When P63/mmc C(0001) on P-3m1 Ge2Sb2Te5(0001) is calculated with r2SCAN+rVV10, the shortest distance across is 3.80 Å and the interface dipole is -0.336 eV.
When the cubic La(111)/hexagonal WSe2(0001) interface is calculated with r2SCAN+rVV10, the shortest distance across is 3.00 Å and the interface dipole is -1.07 eV.
We ran r2SCAN+rVV10 with HSE06 band edges on trigonal SrMg2N2(10-11) with a cubic Ir(111) overlayer, fit 3 (remark: this method failed a lab check: a barrier's change between two metals on one substrate) and found that its electron barrier is 1.91 eV and its hole barrier is 1.04 eV.
When amorphous SiO2/HfO2 with a mixed-oxide dipole layer (75% Al, 25% Ti) is calculated with r²SCAN (remark: a learned potential made the glass), the threshold shift is 0.167 V, the added thickness is 2.10 Å and the energy per cation from its crystalline oxide is 0.366 eV.
When orthorhombic ScAlN2(010) [wurtzite (10-10)]/orthorhombic CsCuO(100), fit 3 is calculated with r2SCAN+rVV10 with HSE06 band edges, the valence offset (film less substrate) is -0.496 eV and the conduction offset (film less substrate) is 1.53 eV.
We ran r2SCAN+rVV10 on the trigonal TiSe2(0001)/zinc-blende ZnTe(110) interface (remark: this method failed a lab check: work of separation) and found that its work of separation is 0.202 J/m².
When the Ca impurity in Cu at T = 750 K is calculated with r²SCAN, the free energy of segregation to grain boundaries is -1.31 eV, the segregation energy at the deepest site is -1.51 eV and the volume added per dissolved atom is 14.2 Å³.
When the fcc Al(100)/tetragonal CdSnP2(110) interface is calculated with r2SCAN+rVV10 (remark: this method failed a lab check: work of separation), the work of separation is 1.18 J/m².